Computed values

lead-tin yellow type I (I4/mmm) | PBE | density: 9.014 g/cm³ | mean distance to the nearest neighbour: 2.173 Å | lattice constant a: 4.135 Å | lattice constant c: 12.87 Å | mean distance from the Pb site to its 9 nearest neighbours: 2.826 Å
BiNaF2Br2 (P4mm) | PBE | mean electron effective mass: 0.33 m_e